DFT results

Ag2CdSiSeTe3 [Cm]
functional: DD-PBE0+SOC
theoretical maximum bandgap in the neighbourhood of the Fermi energy: 0.764 eV
theoretical HOMO-LUMO gap: 0.764 eV

cesium lithium gallium oxide (Cs2Li3GaO4) [Ibam]
functional: GW (G0W0@HSE06)
theoretical maximum bandgap in the neighbourhood of the Fermi energy: 6.604 eV
theoretical HOMO-LUMO gap: 6.604 eV

KGeO6I [P312]
functional: HSE06 hybrid DFT
theoretical maximum bandgap in the neighbourhood of the Fermi energy: 4.787 eV
theoretical HOMO-LUMO gap: 4.787 eV

La2Si2O7 (lanthanum disilicate) [P1]
functional: HSE06 hybrid DFT
theoretical maximum bandgap in the neighbourhood of the Fermi energy: 6.178 eV
theoretical HOMO-LUMO gap: 6.178 eV

SiO2 (silica) [I-42d], Bi_Si center, on 1 of 16 sublattice sites
functional: DD-RSH-CAM
remark: doubtful
theoretical maximum bandgap in the neighbourhood of the Fermi energy: 4.809 eV
experiment: undoped SiO2 (amorphous): band gap 8.9 eV (approximate)

α-V2O5 [Pmmn], Mn substituting for V, 12.5% Mn
functional: r²SCAN0
remark: doubtful
theoretical maximum bandgap in the neighbourhood of the Fermi energy: 4.424 eV
experiment: undoped V2O5 (Pmmn): band gap 2.34 eV

AsNbO4 [P21], neutral O vacancy (site 2 of 4), 24-atom cell
functional: HISS
theoretical maximum bandgap in the neighbourhood of the Fermi energy: 2.618 eV
theoretical HOMO-LUMO gap: 2.618 eV

Ga5AlSb6 [Pmm2], Si substituting for Al, 1 in 4
functional: HSE06 hybrid DFT
theoretical maximum bandgap in the neighbourhood of the Fermi energy: 0.737 eV
theoretical HOMO-LUMO gap: 0.000 eV

GaSb (gallium antimonide)
functional: HSE06 hybrid DFT
theoretical maximum bandgap in the neighbourhood of the Fermi energy: 0.753 eV
theoretical HOMO-LUMO gap: 0.753 eV
experiment: band gap 0.7 eV (cubic, 300 K)

yttrium bismuth oxide (Y3BiO3) [P-1], Se_O center (site 3 of 3), on 1 of 12 sublattice sites
functional: DD-r²SCANH
theoretical maximum bandgap in the neighbourhood of the Fermi energy: 0.915 eV
theoretical HOMO-LUMO gap: 0.915 eV

CsH4AlO2F4 [C2/c]
functional: r²SCAN+D3(BJ)-ATM
theoretical maximum bandgap in the neighbourhood of the Fermi energy: 7.380 eV
theoretical HOMO-LUMO gap: 7.380 eV

ilmenite-type zinc metasilicate [R-3], Pb_Zn center, on 1 of 14 sublattice sites
functional: HSE06 hybrid DFT
theoretical maximum bandgap in the neighbourhood of the Fermi energy: 3.862 eV
theoretical HOMO-LUMO gap: 3.862 eV

kesterite Cu2ZnGeTe4, Cr_Cu center (site 2 of 2), on 1 of 8 sublattice sites
functional: optPBE-vdW
remark: doubtful: the moment doesn't fit the electron count, so bands are partly filled on this k-mesh
theoretical maximum bandgap in the neighbourhood of the Fermi energy: 0.306 eV
theoretical HOMO-LUMO gap: 0.000 eV

Ga3AlSe3S [P3m1], Cl_Se center (site 6 of 6), on 1 of 18 sublattice sites
functional: rVV10
theoretical maximum bandgap in the neighbourhood of the Fermi energy: 0.420 eV
theoretical HOMO-LUMO gap: 0.000 eV

ordered Sc0.75In0.25N [Pmmn], Sn_Sc center (site 2 of 3), on 1 of 12 sublattice sites
functional: DFT (PBEsol)
theoretical maximum bandgap in the neighbourhood of the Fermi energy: 0.608 eV
theoretical HOMO-LUMO gap: 0.000 eV

Sc2Ni2BiSb [R3m], neutral Ni-on-Sc antisite (10-fold site), 24-atom cell
functional: LAK
theoretical maximum bandgap in the neighbourhood of the Fermi energy: 0.263 eV
theoretical HOMO-LUMO gap: 0.000 eV